First-principles data

MS0 predicts that CuSbF6 [P-31c] has a near-Fermi-level density of states (DOS, window half-width ≈ 0.4 eV) of 0.512 states/eV per atom.
r²SCAN predicts that molybdenum (under uniaxial strain of +1.2% in the [001] direction) has a ρ_calc of 10.10 g/cm3, an average distance from each atom to its closest neighbor of 2.737 Å, a distance from molybdenum to the closest atom in its first coordination shell of 2.737 Å, a longest Mo bond length in the first coordination shell of 2.737 Å and an average lateral strain of -0.277 %. In the lab, unstrained Mo (bcc, Im-3m) shows a density of 10.2 g/cm³ (298 K).
r²SCAN predicts that Nb2RuIrO8 [Imm2] (+1% biaxial strain in the (001) plane) has a longest Nb bond length in the first coordination shell of 2.073 Å and a strain perpendicular to the (001) plane of -1.066 %.
optB88-vdW predicts that ordered MnSe₀.₅Te₀.₅ [P3m1] (remark: not the ground state) has a ΔEf of -0.10 eV per atom.